HPO$_{3}$ in C222$_{1}$, No. 20
functional: r²SCAN+D4
D$_{calc}$: 2.47 g/cc
measured: HPO3 (phase not stated): density = 2.2 g/cm³